Crystal, Symmetry, Functional, Calculated minimum direct energy gap [eV]
Ba2PbAsBi, Cmc21, HSE06, 0.343
monoclinic Nb3VO10, Pm, HSE06, 3.485